Task: estimate the DFT-LDA result for a nanosheet of HBiSe2O6 [Cc] (thickness of 2 layers).
Answer: theoretical smallest valence-to-conduction band gap at the same k-point 3.510 eV

Task: estimate the GGA-PBEsol result for the Ga2NP (110) surface [Pmc2_1] (6.1 Å thick film).
Answer: theoretical smallest valence-to-conduction band gap at the same k-point 1.968 eV

Q: What does SCAN+rVV10 give for a nanosheet of CoSI [C2/m] (1L nanosheet)?
A: The theoretical smallest valence-to-conduction band gap at the same k-point is 1.093 eV.

Task: estimate the HSE12 result for the ordered FrBr0.4I0.6 (110) surface [C2/m] (20.3 Å thick film).
Answer: theoretical smallest valence-to-conduction band gap at the same k-point 4.545 eV

Q: What does HSEsol give for the Cs2CuAuCl2Br4 (100) surface [I4/mmm] (14.9 Å thick film)?
A: The theoretical smallest valence-to-conduction band gap at the same k-point is 1.603 eV.

Task: estimate the HSE06@PBE result for ordered W0.5Mo0.5S0.5Se1.5 [Pm].
Answer: theoretical smallest valence-to-conduction band gap at the same k-point 1.653 eV

Q: What does GGA-PBEsol give for the MgLa2SiO6 (100) surface [I4/m] (8.0 Å thick film)?
A: The theoretical smallest valence-to-conduction band gap at the same k-point is 3.927 eV.

Q: What does HSE06 hybrid DFT give for the (010) surface of BaCF [C2/m] (6.5 Å film)?
A: The theoretical smallest valence-to-conduction band gap at the same k-point is 3.965 eV.